Calculated properties

## amorphous SiO2 with 4.1 OH per nm², reaction O-H* + InMe3 → O-InMe2* + CH4 (InMe3 = trimethylindium), 1.45 nm² cell
r2SCAN+rVV10 results
remark: one patch of a glass that a learned potential made; the slab has a lower form
length of the new In-O bond in the product: 2.24 Å

## InGaZnO4 (amorphous, OH coverage 6.9 nm⁻²), reaction O-H* + InCl3 → O-InCl2* + HCl (first ligand exchange), 1.16 nm² cell
r2SCAN+rVV10 results
remark: one patch of a glass that a learned potential made
length of the new In-O bond in the product: 1.99 Å

## α-phase Al2O3(0001) surface after hydroxylation, with an areal density of bridging OH of 15.3 nm⁻², reaction O-H* + O-InMe2* → (O)2InMe* + CH4 (later ligand exchange; following O-H* + InMe3 → O-InMe2* + CH4; the grafted In is bonded to one O and one OH of the surface), 1.37 nm² cell
r2SCAN+rVV10 results
length of the new In-O bond in the product: 2.03 Å

## a-HfO2 with an OH site density of 6.7 sites/nm², reaction InMe3 → InMe2* + Me* (InMe3 = trimethylindium), 1.19 nm² cell
r2SCAN+rVV10 results
remark: one patch of a glass that a learned potential made
length of the new In-O bond in the product: 2.18 Å
length of the new C-Hf bond in the product: 2.34 Å